LAK ΔSCF on r2SCAN geometries predicts that the O atom (of those within 4 Å) whose 1s level changes most at interstitial H (charge -1) in amorphous In-Zn oxide (In:Zn = 2:1) (remark: not checked against measurements; a learned potential made the glass; some sites may ionize in a larger cell; some sites aren't minima in HSE06; some sites include a lasting rearrangement of the glass; most sites probably have a lower form) has a 1σ width of the O 1s core-level shift (CLS) distribution for 33 sites of 0.38 eV. LAK ΔSCF on r2SCAN geometries predicts that the O atom (of those within 4 Å) whose 1s level changes most at interstitial H (charge -1) in amorphous In-Ga-Zn oxide (In:Ga:Zn = 1:1:2) (remark: not checked against measurements; a learned potential made the glass; some sites include a lasting rearrangement of the glass; most sites probably have a lower form) has a 1σ width of the O 1s core-level shift (CLS) distribution for 33 sites of 0.38 eV. r2SCAN ΔSCF predicts that a hydroxyl's O at an O vacancy holding two H (charge +2) in amorphous Ga-Zn oxide (Ga:Zn = 2:1) (remark: a learned potential made the glass; some sites include a lasting rearrangement of the glass) has a 1σ width of the O 1s core-level shift (CLS) distribution for 8 sites of 0.48 eV. HSE06 ΔSCF on r2SCAN geometries predicts that a hydroxyl's O at interstitial H (charge -1; with two electrons trapped on metals) in amorphous In-Ga-Zn oxide (In:Ga:Zn = 3:1:1) (remark: a learned potential made the glass; most sites may ionize in a larger cell; some sites aren't minima in HSE06; most sites include a lasting rearrangement of the glass; most sites are probably less stable than at charge +1) has a 1σ width of the O 1s core-level shift (CLS) distribution for 33 sites of 0.51 eV.